Within r2SCAN, the LiPd2Ag(112) surface [I4/mmm] is found to have an E_surf of 1.28 J/m².